Computed values

When Mo3Rh4Co (space group Cmm2) is calculated with PBEsol, the cell volume per atom is 13.8 Å³/atom. When Zr2TiS3Se3 (space group R3) (+0.5% uniaxial strain along [11-20]) is calculated with PET-MAD-S 1.6+D3(BJ) (machine-learned potential), the cell volume per atom is 22.9 Å³/atom.